First-principles data

When alpha-OsP4 is calculated with HSE, the computed min. direct gap is 1.72 eV and the computed band gap with SOC is 1.25 eV. Experiment gives it a band gap of 0.4 eV (r, CdP4 type, powder, 300 to 500 K, thermal gap, twice the resistivity activation energy, resistivity vs temperature). Experiment gives OsP4 (h, triclinic, P-1) a band gap of 0.6 eV (powder, 450 to 500 K, thermal gap, twice the resistivity activation energy, resistivity vs temperature).

We ran HSE on AgP15 (P-1) and found that its computed energy gap is 1.6 eV.

We ran r²SCAN on NaAsO2NH (R-3) and found that its magnetic moment per atom is 0.0 μB/atom.

We ran r2SCANh on chalcopyrite CuGaTe2 and found that its V/N is 27 A^3/atom.

We ran r2SCAN+rVV10 on Hg2Ir2O7 (Fd-3m) and found that its heat of formation is -0.8 eV/atom.

We ran r²SCAN on the (11-21) surface of HoRhIn (P-62m) and found that its r2SCAN E_ads(H2O, molecular) is -0.92 eV.

When the (20-1) surface of CuAlTeS (Cc) is calculated with r²SCAN, the E_surf is 0.5 J/m^2.

When ordered Ba0.8Sr0.2ZrO3 (R-3m) is calculated with HSE, the computed band gap with SOC is 4.69 eV.

We ran r2SCAN+rVV10 on the (110) surface of BaSrSb3 (Pnna) and found that its work function is 3.5 eV.

We ran HSE on Sn2O3 (R-3) and found that its computed min. direct gap is 3.51 eV and its computed band gap with SOC is 3.21 eV.

We ran HSE on SrSmAlO4 (Cmcm) (remark: 4f levels left out) and found that its computed energy gap is 4.6 eV.

We ran r2SCAN+rVV10 on CsAu4Bi12 (Im-3) and found that its heat of formation is -0.1 eV/atom.